Relaxed structures from a DFT study of Ni(iPr-dad)2 adsorbed on Al/Ni-terminated NiAl(110) precovered with 7.3 CH3 per nm²

They can include metastable forms and reference structures, such as a clean host or a free molecule. Learned potentials proposed many of the starting structures, and made any amorphous part.

A slab (Al56C28H68N4Ni57), relaxed in rev-vdW-DF2 with the first 56 atoms held:
213
Lattice="14.112 0 0 -4.704 11.6418 0 0 0 30" pbc="T T F"
Ni 0 0 6
Ni 7.056 0 6
Al 4.704 0.832 6
Al 11.76 0.832 6
Ni 2.352 1.663 6
Ni 9.408 1.663 6
Al 0 2.495 6
Al 7.056 2.495 6
Ni 4.704 3.326 6
Ni 11.76 3.326 6
Al 2.352 4.158 6
Al 9.408 4.158 6
Ni 0 4.989 6
Ni 7.056 4.989 6
Al -2.352 5.821 6
Al 4.704 5.821 6
Ni 2.352 6.652 6
Ni 9.408 6.652 6
Al 0 7.484 6
Al 7.056 7.484 6
Ni -2.352 8.316 6
Ni 4.704 8.316 6
Al 2.352 9.147 6
Al 9.408 9.147 6
Ni 0 9.979 6
Ni 7.056 9.979 6
Al -2.352 10.81 6
Al 4.704 10.81 6
Ni 3.528 0 8.037
Ni 10.584 0 8.037
Al 1.176 0.832 8.037
Al 8.232 0.832 8.037
Ni 5.88 1.663 8.037
Ni 12.936 1.663 8.037
Al 3.528 2.495 8.037
Al 10.584 2.495 8.037
Ni 1.176 3.326 8.037
Ni 8.232 3.326 8.037
Al -1.176 4.158 8.037
Al 5.88 4.158 8.037
Ni 3.528 4.989 8.037
Ni 10.584 4.989 8.037
Al 1.176 5.821 8.037
Al 8.232 5.821 8.037
Ni -1.176 6.652 8.037
Ni 5.88 6.652 8.037
Al 3.528 7.484 8.037
Al 10.584 7.484 8.037
Ni 1.176 8.316 8.037
Ni 8.232 8.316 8.037
Al -1.176 9.147 8.037
Al 5.88 9.147 8.037
Ni -3.528 9.979 8.037
Ni 3.528 9.979 8.037
Al 1.176 10.81 8.037
Al 8.232 10.81 8.037
Al 4.693 0.781 10.011
Al 11.755 0.787 10.01
Al 2.369 4.126 9.97
Al 9.434 4.134 9.97
Al 0.035 7.457 9.99
Al 7.096 7.463 9.985
Ni 0.017 9.942 10.027
Ni 7.078 9.949 10.027
Al -2.339 10.786 10.026
Al 4.717 10.789 10.024
Ni 0.052 0 10.088
Ni 2.329 1.616 10.127
Ni 9.393 1.624 10.122
Al 0.009 2.481 10.107
Al 7.065 2.482 10.109
Ni 4.714 3.305 10.083
Ni 11.776 3.313 10.084
Ni 0.001 4.951 10.107
Ni 7.065 4.955 10.102
Al -2.326 5.791 10.126
Al 4.727 5.787 10.128
Ni 2.413 6.642 10.129
Ni 9.475 6.652 10.127
Ni -2.348 8.259 10.121
Ni 4.709 8.257 10.116
Al 2.383 9.126 10.083
Al 9.441 9.133 10.085
Ni 2.401 11.638 10.088
Ni 5.77 1.548 11.908
Ni 12.841 1.564 11.912
Ni 1.278 3.411 11.944
Ni 8.358 3.428 11.937
Ni 5.994 6.742 11.947
Ni 3.417 4.885 11.95
Ni 10.497 4.902 11.957
Al 1.171 5.849 12.039
Al 8.239 5.857 12.033
Ni -1.078 6.73 11.959
Ni 1.144 8.312 11.981
Ni 8.203 8.321 11.98
Al -1.154 9.172 12.034
Al 5.902 9.176 12.027
Ni -3.474 10 11.978
Ni 3.58 9.993 11.973
Ni -1.175 11.62 12.001
Ni 5.892 11.631 11.989
Al 3.545 2.416 12.1
Al 10.611 2.424 12.1
Al 1.207 10.759 12.09
Al 8.265 10.769 12.095
Al 5.895 4.117 12.242
Al 1.098 0.878 12.35
Al 8.159 0.884 12.297
Al -1.16 4.109 12.304
Al 3.571 7.428 12.338
Al 10.625 7.439 12.364
C 2.686 3.657 13.683
C 9.739 3.66 13.685
C 0.36 6.955 13.695
C 7.416 6.956 13.687
C -1.881 10.214 13.714
C 5.128 10.213 13.681
H 1.641 3.602 14.045
H 8.691 3.602 14.043
H 3.108 4.615 14.046
H -0.7 6.899 14.02
H 6.356 6.89 14.009
H 0.755 7.937 14.037
H 7.805 7.934 14.043
H 4.066 10.169 14.003
H -1.489 11.203 14.037
H 5.514 11.209 13.986
H 10.16 4.617 14.052
H -2.934 10.157 14.054
C 7.876 1.029 14.311
H 3.225 2.872 14.256
H 10.276 2.873 14.256
C 5.858 4.121 14.276
H 0.889 6.197 14.307
H 7.947 6.194 14.291
H -1.331 9.469 14.323
H 5.662 9.482 14.321
C 0.855 0.998 14.38
C -1.2 4.111 14.354
C 3.584 7.385 14.386
C 10.611 7.421 14.417
H 0.191 1.831 14.65
H 7.192 1.844 14.586
H 5.444 3.171 14.644
H 7.441 0.098 14.704
H 12.502 3.158 14.723
H 6.863 4.218 14.712
H -1.826 4.929 14.741
H 5.24 4.943 14.67
H 0.392 0.073 14.761
H 8.829 1.197 14.836
H -0.195 4.222 14.792
H 3.107 6.48 14.796
H 10.161 6.503 14.829
H 4.601 7.429 14.805
H -2.486 7.496 14.838
H 3.031 8.253 14.773
H 10.029 8.275 14.799
H 1.813 1.141 14.907
H 0.59 11.034 15.682
H 11.629 1.071 15.786
H 5.729 11.441 16.178
H 4.317 1.552 16.381
H 1.504 8.875 16.442
H 2.783 10.127 16.451
C 11.092 0.567 16.607
H 9.618 2.124 16.727
H 8.676 4.228 16.701
C 0.77 10.885 16.768
H 7.227 5.25 16.883
C 1.839 9.809 16.919
C 5.235 1.617 16.977
H -0.905 9.511 16.971
H 11.843 0.064 17.236
H 5.316 3.802 17.198
H -1.343 11.213 17.246
N 5.952 0.537 17.29
C 10.274 1.575 17.421
C 5.776 2.836 17.416
H 11.765 3.15 17.387
C 8.08 4.809 17.422
C -0.558 10.46 17.408
H 8.704 5.632 17.801
H 2.05 9.599 17.977
C 11.183 2.584 18.131
N 6.916 2.714 18.094
Ni 7.481 0.937 18.339
N 9.361 0.87 18.339
H -0.439 10.318 18.492
C 7.603 3.923 18.578
H 10.6 3.299 18.728
H 11.894 2.077 18.8
H 8.486 3.555 19.122
H 5.853 5.134 19.078
C 9.875 0.123 19.317
H 10.951 0.012 19.475
C 6.738 4.704 19.571
N 2.951 11.404 19.801
H 1.195 10.315 19.855
H 7.319 5.532 20.005
C 4.214 11.124 20.123
H 5.398 1.068 20.259
H 6.398 4.05 20.386
C 1.819 10.875 20.574
H 4.486 10.463 20.947
C 5.686 0.409 21.09
H 2.763 9.053 21.342
H 4.775 0.045 21.59
C 2.193 9.92 21.705
H 6.27 1 21.812
H 1.273 9.543 22.175
H 2.782 10.428 22.485

A slab (Al56C28H68N4Ni57), relaxed in rev-vdW-DF2 with the first 56 atoms held:
213
Lattice="14.112 0 0 -4.704 11.6418 0 0 0 30" pbc="T T F"
Ni 0 0 6
Ni 7.056 0 6
Al 4.704 0.832 6
Al 11.76 0.832 6
Ni 2.352 1.663 6
Ni 9.408 1.663 6
Al 0 2.495 6
Al 7.056 2.495 6
Ni 4.704 3.326 6
Ni 11.76 3.326 6
Al 2.352 4.158 6
Al 9.408 4.158 6
Ni 0 4.989 6
Ni 7.056 4.989 6
Al -2.352 5.821 6
Al 4.704 5.821 6
Ni 2.352 6.652 6
Ni 9.408 6.652 6
Al 0 7.484 6
Al 7.056 7.484 6
Ni -2.352 8.316 6
Ni 4.704 8.316 6
Al 2.352 9.147 6
Al 9.408 9.147 6
Ni 0 9.979 6
Ni 7.056 9.979 6
Al -2.352 10.81 6
Al 4.704 10.81 6
Ni 3.528 0 8.037
Ni 10.584 0 8.037
Al 1.176 0.832 8.037
Al 8.232 0.832 8.037
Ni 5.88 1.663 8.037
Ni 12.936 1.663 8.037
Al 3.528 2.495 8.037
Al 10.584 2.495 8.037
Ni 1.176 3.326 8.037
Ni 8.232 3.326 8.037
Al -1.176 4.158 8.037
Al 5.88 4.158 8.037
Ni 3.528 4.989 8.037
Ni 10.584 4.989 8.037
Al 1.176 5.821 8.037
Al 8.232 5.821 8.037
Ni -1.176 6.652 8.037
Ni 5.88 6.652 8.037
Al 3.528 7.484 8.037
Al 10.584 7.484 8.037
Ni 1.176 8.316 8.037
Ni 8.232 8.316 8.037
Al -1.176 9.147 8.037
Al 5.88 9.147 8.037
Ni -3.528 9.979 8.037
Ni 3.528 9.979 8.037
Al 1.176 10.81 8.037
Al 8.232 10.81 8.037
Al 4.694 0.793 10.021
Al 11.776 0.791 10.048
Al 2.383 4.145 9.967
Al 9.439 4.11 9.976
Al 7.085 7.45 9.993
Al 0.036 7.461 9.984
Al 2.348 9.118 10.023
Ni 7.042 9.919 10.041
Ni 0 9.957 10.028
Al -2.338 10.787 10.017
Ni -4.653 11.635 10.049
Ni 7.082 0.005 10.055
Ni 2.355 1.643 10.092
Ni 9.405 1.611 10.131
Al 0.01 2.479 10.101
Al 7.074 2.474 10.103
Ni 4.724 3.317 10.093
Ni 11.798 3.299 10.132
Ni 0.004 4.949 10.117
Ni 7.063 4.937 10.107
Al -2.323 5.784 10.143
Al 4.74 5.798 10.132
Ni 9.472 6.62 10.119
Ni 2.429 6.655 10.124
Ni -2.341 8.257 10.129
Ni 4.716 8.27 10.146
Al 9.443 9.106 10.056
Al 4.717 10.791 10.059
Ni 5.804 1.572 11.914
Ni 8.339 3.377 11.949
Ni 1.305 3.45 11.925
Ni 8.226 8.281 11.944
Ni 3.447 9.923 11.879
Ni 12.914 1.542 12.009
Ni 3.451 4.916 11.96
Ni 10.475 4.869 11.962
Al 8.232 5.824 12.04
Al 1.192 5.873 12.031
Ni 5.994 6.736 11.976
Ni -1.048 6.772 11.963
Ni 1.151 8.341 11.973
Ni -3.483 9.97 11.953
Al 8.287 10.712 11.99
Ni -1.209 11.64 12.021
Ni 5.927 11.609 12.018
Al 1.148 0.861 12.148
Al 3.556 2.427 12.1
Al 10.63 2.401 12.107
Al -1.159 9.198 12.054
Al 5.868 9.19 12.146
Al 1.17 10.787 12.087
Al 8.191 0.804 12.313
Al -1.155 4.145 12.297
Al 5.904 4.106 12.312
Al 10.628 7.418 12.356
Al 3.574 7.453 12.386
C 9.729 3.615 13.687
C 2.659 3.662 13.667
C 7.415 6.932 13.691
C 0.376 6.979 13.686
C -1.943 10.282 13.725
C 0.179 1.127 13.948
C 5.773 10.245 13.927
H 13.219 1.46 13.974
H 8.676 3.537 14.028
H 1.614 3.653 14.036
H 3.106 4.61 14.032
H -0.681 6.921 14.019
H 6.361 6.893 14.038
H 7.829 7.906 14.024
H 0.778 7.951 14.043
H -3.008 10.192 14.027
H 5.859 11.363 13.973
H 10.13 4.574 14.072
H -1.593 11.283 14.063
H 3.171 2.865 14.248
C 7.941 0.797 14.34
H 10.266 2.831 14.262
C -1.208 4.212 14.338
H 0.905 6.204 14.279
H 7.944 6.169 14.297
C 5.865 4.063 14.362
C 10.623 7.416 14.408
C 3.596 7.458 14.436
H -1.393 9.552 14.353
H 4.833 10.01 14.444
H 0.186 0.165 14.485
H 0.716 1.879 14.545
H 6.623 9.872 14.524
H 7.102 1.45 14.627
H 5.455 3.101 14.711
H 12.405 3.321 14.746
H -1.777 5.092 14.674
H 3.001 11.42 14.686
H 6.871 4.161 14.8
H -0.214 4.262 14.81
H 5.242 4.876 14.768
H 10.212 6.486 14.832
H -2.477 7.537 14.827
H 4.606 7.649 14.829
H 2.937 8.255 14.82
H 10.01 8.252 14.785
H 8.842 1.138 14.874
H 3.256 6.5 14.858
H 11.263 0.861 15.752
H 2.081 1.037 16.222
H 3.688 1.818 16.258
H -0.654 1.671 16.475
H 1.742 6.188 16.537
H 8.431 10.858 16.495
H 11.066 2.402 16.643
H -0.572 6.676 16.551
C 11.358 1.345 16.737
C 2.968 1.224 16.844
H 3.321 4.124 16.757
H 11.778 4.972 17.02
H 3.443 0.256 17.068
C 1.468 5.273 17.073
C 12.8 1.23 17.238
C 2.319 4.161 17.195
H 10.649 0.852 17.42
C 8.514 11.412 17.443
C -0.669 6.251 17.57
H 11.302 6.587 17.618
N 0.281 5.133 17.669
C -2.099 5.757 17.753
H -4.557 11.348 17.791
N 1.796 3.157 17.902
C 2.584 1.938 18.143
H 7.871 10.911 18.183
N 13.009 2.045 18.442
H 0.712 7.71 18.429
H 4.527 2.878 18.468
H -1.003 8.208 18.459
Ni 0.078 3.496 18.577
C -0.318 7.354 18.576
H 1.918 1.272 18.716
H 11.879 5.331 18.759
C 3.81 2.242 19.009
H 4.324 1.309 19.285
H 11.623 0.948 19.64
C 12.338 1.772 19.562
H -0.41 6.979 19.606
H 3.512 2.764 19.93
N -0.587 3.584 20.327
C 12.621 2.648 20.623
H 0.493 5.257 20.84
H -1.939 5.758 21.257
C -0.142 4.527 21.364
H 12.149 2.568 21.606
H 1.552 3.277 21.907
C -1.305 5.28 22.017
C 0.727 3.809 22.401
H 12.174 4.608 22.616
H -0.919 6.061 22.689
H 0.135 3.074 22.968
H 1.153 4.531 23.113

A slab (Al56C28H68N4Ni57), relaxed in rev-vdW-DF2 with the first 56 atoms held:
213
Lattice="14.112 0 0 -4.704 11.6418 0 0 0 30" pbc="T T F"
Ni 0 0 6
Ni 7.056 0 6
Al 4.704 0.832 6
Al 11.76 0.832 6
Ni 2.352 1.663 6
Ni 9.408 1.663 6
Al 0 2.495 6
Al 7.056 2.495 6
Ni 4.704 3.326 6
Ni 11.76 3.326 6
Al 2.352 4.158 6
Al 9.408 4.158 6
Ni 0 4.989 6
Ni 7.056 4.989 6
Al -2.352 5.821 6
Al 4.704 5.821 6
Ni 2.352 6.652 6
Ni 9.408 6.652 6
Al 0 7.484 6
Al 7.056 7.484 6
Ni -2.352 8.316 6
Ni 4.704 8.316 6
Al 2.352 9.147 6
Al 9.408 9.147 6
Ni 0 9.979 6
Ni 7.056 9.979 6
Al -2.352 10.81 6
Al 4.704 10.81 6
Ni 3.528 0 8.037
Ni 10.584 0 8.037
Al 1.176 0.832 8.037
Al 8.232 0.832 8.037
Ni 5.88 1.663 8.037
Ni 12.936 1.663 8.037
Al 3.528 2.495 8.037
Al 10.584 2.495 8.037
Ni 1.176 3.326 8.037
Ni 8.232 3.326 8.037
Al -1.176 4.158 8.037
Al 5.88 4.158 8.037
Ni 3.528 4.989 8.037
Ni 10.584 4.989 8.037
Al 1.176 5.821 8.037
Al 8.232 5.821 8.037
Ni -1.176 6.652 8.037
Ni 5.88 6.652 8.037
Al 3.528 7.484 8.037
Al 10.584 7.484 8.037
Ni 1.176 8.316 8.037
Ni 8.232 8.316 8.037
Al -1.176 9.147 8.037
Al 5.88 9.147 8.037
Ni -3.528 9.979 8.037
Ni 3.528 9.979 8.037
Al 1.176 10.81 8.037
Al 8.232 10.81 8.037
Al 4.702 0.784 10.007
Al 11.749 0.798 10.015
Al 2.37 4.122 9.973
Al 9.434 4.134 9.975
Al 0.026 7.461 9.991
Al 7.093 7.459 9.986
Al 9.405 9.114 10.021
Ni 7.061 9.956 10.021
Al 4.718 10.792 10.02
Ni 0.028 0.006 10.052
Ni 7.12 0.009 10.067
Ni 2.34 1.62 10.123
Ni 9.393 1.628 10.127
Al 0.013 2.479 10.102
Al 7.073 2.49 10.1
Ni 4.721 3.313 10.082
Ni 11.778 3.321 10.09
Ni -0.001 4.948 10.103
Ni 7.061 4.955 10.108
Al -2.323 5.8 10.14
Al 4.731 5.788 10.135
Ni 2.411 6.633 10.115
Ni 9.481 6.646 10.13
Ni 4.715 8.259 10.118
Al 2.388 9.127 10.07
Ni 0.003 9.932 10.059
Al -2.337 10.793 10.067
Ni -2.343 8.273 10.153
Ni 5.803 1.574 11.9
Ni 12.86 1.571 11.913
Ni 1.275 3.389 11.944
Ni 8.342 3.42 11.945
Ni 1.157 8.306 11.943
Ni -3.613 9.918 11.882
Ni 3.42 4.878 11.953
Ni 10.489 4.902 11.967
Al 1.171 5.839 12.029
Al 8.24 5.859 12.037
Ni 6.007 6.745 11.957
Ni -1.065 6.752 11.973
Ni 8.212 8.331 11.97
Al 5.905 9.177 12.035
Ni 3.59 10.001 11.967
Al 1.248 10.764 12.044
Ni -1.098 11.638 12.008
Ni 5.877 11.636 11.992
Al 3.559 2.422 12.096
Al 10.616 2.429 12.103
Al 8.233 10.784 12.084
Al -1.191 9.212 12.155
Al 1.142 0.806 12.3
Al 8.163 0.887 12.334
Al -1.156 4.115 12.308
Al 5.899 4.116 12.296
Al 3.568 7.43 12.297
Al 10.628 7.445 12.393
C 2.678 3.639 13.681
C 9.75 3.672 13.691
C 0.365 6.956 13.679
C 7.413 6.965 13.693
C 5.139 10.204 13.702
H 1.625 3.556 14.022
H 8.701 3.607 14.045
H -0.687 6.922 14.032
H 6.357 6.904 14.028
H 0.783 7.932 14.004
H 7.81 7.942 14.043
H 4.079 10.145 14.024
C -1.291 10.226 13.956
H 5.514 11.203 14.011
H -1.149 11.332 14.029
H 3.072 4.601 14.061
H 10.16 4.636 14.055
C 0.969 0.836 14.332
H 3.221 2.86 14.258
H 10.295 2.894 14.267
C 5.85 4.126 14.345
H 0.895 6.196 14.287
H 7.951 6.202 14.292
C 3.558 7.415 14.338
H 5.682 9.477 14.341
C 7.877 1 14.359
C -1.166 4.086 14.357
C 10.633 7.468 14.442
H -0.463 9.799 14.55
H -2.246 10.011 14.454
H 0.21 1.57 14.64
H 7.195 1.82 14.624
H 7.433 0.066 14.739
H 12.563 3.121 14.724
H 5.435 3.181 14.729
H 5.226 4.954 14.718
H 2.962 8.26 14.716
H -4.053 11.49 14.697
H 1.92 1.09 14.825
H -0.158 4.214 14.78
H 6.856 4.239 14.781
H -1.804 4.888 14.763
H 3.121 6.493 14.753
H -2.458 7.548 14.848
H 4.566 7.512 14.77
H 10.064 8.338 14.806
H 8.83 1.165 14.888
H 10.178 6.564 14.879
H 11.823 0.791 15.184
H 7.661 10.844 15.783
C 12.053 0.212 16.093
H 1.729 9.774 16.407
H 6.666 6.021 16.538
H 5.315 11.295 16.472
H 12.905 0.693 16.597
H 10.023 2.105 16.584
H 8.181 7.964 16.87
C 10.84 0.14 17.024
H 4.283 5.943 17.163
H 8.972 6.422 17.291
H 2.456 7.761 17.335
C 10.375 1.535 17.458
C 4.489 6.959 17.514
C 1.663 10.108 17.455
H 1.124 11.066 17.466
H 3.547 11.111 17.502
C 6.823 6.416 17.56
C 8.173 7.123 17.578
C 3.497 7.951 17.602
N 5.724 7.373 17.798
H 11.19 2.112 17.92
N 3.944 9.144 17.982
H 1.06 9.379 18.018
C 3.048 10.306 18.071
H 9.546 1.468 18.179
H 7.568 4.495 18.245
N 6.438 10.89 18.154
Ni 5.782 9.15 18.43
H 5.814 4.698 18.464
C 6.782 5.217 18.516
H 8.405 7.524 18.576
H 12.38 0.687 19.126
C 7.24 11.328 19.125
C 2.957 10.758 19.533
H 7.088 0.052 19.612
H 6.946 5.531 19.557
H 3.963 10.919 19.947
N 6.829 9.241 19.996
H 2.454 9.987 20.137
C 7.478 10.395 20.147
H 7.28 7.286 20.49
H 4.824 7.632 20.635
C 6.896 8.181 21.011
H 8.126 10.607 20.997
C 5.476 7.862 21.489
H 8.859 8.655 21.86
H 5.053 8.729 22.021
H 5.483 7 22.173
C 7.828 8.462 22.187
H 7.844 7.585 22.849
H 7.481 9.321 22.783

A slab (Al56C28H68N4Ni57), relaxed in rev-vdW-DF2 with the first 56 atoms held:
213
Lattice="14.112 0 0 -4.704 11.6418 0 0 0 30" pbc="T T F"
Ni 0 0 6
Ni 7.056 0 6
Al 4.704 0.832 6
Al 11.76 0.832 6
Ni 2.352 1.663 6
Ni 9.408 1.663 6
Al 0 2.495 6
Al 7.056 2.495 6
Ni 4.704 3.326 6
Ni 11.76 3.326 6
Al 2.352 4.158 6
Al 9.408 4.158 6
Ni 0 4.989 6
Ni 7.056 4.989 6
Al -2.352 5.821 6
Al 4.704 5.821 6
Ni 2.352 6.652 6
Ni 9.408 6.652 6
Al 0 7.484 6
Al 7.056 7.484 6
Ni -2.352 8.316 6
Ni 4.704 8.316 6
Al 2.352 9.147 6
Al 9.408 9.147 6
Ni 0 9.979 6
Ni 7.056 9.979 6
Al -2.352 10.81 6
Al 4.704 10.81 6
Ni 3.528 0 8.037
Ni 10.584 0 8.037
Al 1.176 0.832 8.037
Al 8.232 0.832 8.037
Ni 5.88 1.663 8.037
Ni 12.936 1.663 8.037
Al 3.528 2.495 8.037
Al 10.584 2.495 8.037
Ni 1.176 3.326 8.037
Ni 8.232 3.326 8.037
Al -1.176 4.158 8.037
Al 5.88 4.158 8.037
Ni 3.528 4.989 8.037
Ni 10.584 4.989 8.037
Al 1.176 5.821 8.037
Al 8.232 5.821 8.037
Ni -1.176 6.652 8.037
Ni 5.88 6.652 8.037
Al 3.528 7.484 8.037
Al 10.584 7.484 8.037
Ni 1.176 8.316 8.037
Ni 8.232 8.316 8.037
Al -1.176 9.147 8.037
Al 5.88 9.147 8.037
Ni -3.528 9.979 8.037
Ni 3.528 9.979 8.037
Al 1.176 10.81 8.037
Al 8.232 10.81 8.037
Al 4.696 0.796 10.02
Al 11.777 0.789 10.048
Al 2.384 4.144 9.971
Al 9.436 4.109 9.976
Al 7.084 7.45 9.992
Al 0.038 7.461 9.982
Al 2.349 9.117 10.023
Ni 7.042 9.918 10.044
Ni 0.006 9.96 10.02
Al -2.337 10.789 10.011
Ni 7.084 0.004 10.056
Ni 2.356 1.643 10.099
Ni 9.405 1.609 10.132
Al 0.011 2.48 10.103
Al 7.075 2.474 10.104
Ni 4.725 3.317 10.095
Ni 11.794 3.298 10.124
Ni 7.062 4.937 10.107
Ni 0.007 4.951 10.117
Al -2.324 5.782 10.142
Al 4.739 5.797 10.134
Ni 9.47 6.619 10.119
Ni 2.43 6.654 10.126
Ni -2.344 8.253 10.118
Ni 4.715 8.269 10.148
Al 9.441 9.107 10.058
Al 4.717 10.79 10.062
Ni -4.648 11.637 10.057
Ni 5.805 1.571 11.916
Ni 1.303 3.448 11.93
Ni 8.223 8.281 11.944
Ni 3.446 9.922 11.881
Ni 12.912 1.543 12.006
Ni 8.34 3.372 11.951
Ni 3.451 4.914 11.965
Ni 10.472 4.865 11.96
Al 8.231 5.823 12.04
Al 1.192 5.873 12.033
Ni 5.992 6.737 11.976
Ni -1.047 6.77 11.957
Ni 1.152 8.341 11.975
Al -1.154 9.191 12.023
Ni -3.476 9.978 11.951
Al 8.29 10.714 11.996
Ni -1.205 11.639 12.011
Ni 5.934 11.608 12.022
Al 3.559 2.43 12.11
Al 10.631 2.398 12.109
Al 5.866 9.191 12.149
Al 1.169 10.787 12.091
Al 1.15 0.866 12.168
Al 8.191 0.801 12.322
Al -1.16 4.145 12.281
Al 5.906 4.107 12.312
Al 10.628 7.417 12.346
Al 3.575 7.449 12.397
C 9.736 3.606 13.693
C 2.673 3.656 13.687
C 7.418 6.939 13.688
C 0.378 6.994 13.687
C -1.993 10.268 13.659
C 5.78 10.237 13.937
C 0.235 1.118 13.991
H 13.29 1.486 14.02
H 8.684 3.525 14.036
H 1.616 3.638 14.022
H -0.675 6.934 14.03
H 6.364 6.904 14.036
H 7.834 7.915 14.017
H 0.781 7.969 14.037
H -3.062 10.184 13.963
H -1.642 11.255 14.032
H 5.881 11.351 14.002
H 3.106 4.607 14.057
H 10.134 4.565 14.076
H 10.276 2.823 14.268
H 3.176 2.862 14.281
C -1.21 4.226 14.319
H 0.92 6.229 14.28
H 7.945 6.178 14.297
H -1.459 9.516 14.274
C 7.959 0.792 14.353
C 5.878 4.069 14.359
C 10.626 7.41 14.399
C 3.583 7.474 14.448
H 0.213 0.154 14.525
H 6.63 9.844 14.521
H 4.84 10 14.454
H 7.145 1.472 14.649
H 0.801 1.838 14.603
H 5.473 3.109 14.715
H 12.427 3.331 14.744
H -1.779 5.103 14.664
H 2.986 11.421 14.695
H 6.885 4.175 14.791
H -0.201 4.292 14.753
H 5.252 4.879 14.766
H 10.207 6.482 14.82
H -2.475 7.523 14.823
H 4.603 7.591 14.846
H 10.014 8.248 14.774
H 2.986 8.326 14.812
H 8.878 1.097 14.879
H 3.165 6.555 14.889
H 3.816 0.853 15.609
H 11.918 0.439 15.852
H -0.424 10.024 16.196
H -2.624 9.748 16.411
H 1.415 5.409 16.458
H 8.911 9.916 16.543
C 4.084 1.103 16.649
H 12.439 1.951 16.64
H 5.17 1.277 16.688
C 11.855 1.031 16.779
H 0.385 3.166 16.761
H 10.801 1.303 16.945
H 3.563 2.029 16.931
C -3.133 10.541 16.961
C 9.575 10.626 17.045
H 2.617 4.233 17.061
H -1.076 5.125 17.084
C -0.279 10.312 17.249
C 1.694 4.776 17.315
H 6.836 9.966 17.27
H 0.8 10.461 17.399
C 0.556 3.804 17.644
N -2.487 11.497 17.628
C -1.021 11.605 17.594
N 9.133 11.627 17.807
H -0.603 9.475 17.887
C 12.393 0.222 17.965
C -0.746 4.547 17.96
H -1.544 3.838 18.227
H 1.909 5.442 18.165
C 6.878 10.583 18.18
H 5.843 10.842 18.446
H 3.978 0.266 18.612
Ni 1.091 1.005 18.607
N 0.927 2.878 18.727
H -0.613 5.244 18.801
H 12.302 0.844 18.872
H 7.305 9.978 18.993
C 1.144 3.37 19.949
H -2.037 10.363 20.031
H 1.087 4.436 20.181
N 1.458 1.146 20.453
H 9.554 10.416 20.452
C 1.44 2.394 20.916
C -1.876 10.816 21.02
H -0.953 11.413 20.988
C 1.628 0.04 21.398
C -4.362 10.851 21.444
H 8.891 11.478 21.722
H -1.742 10.01 21.756
H 1.62 2.621 21.971
H 9.844 10.036 22.177
H 1.807 0.472 22.403
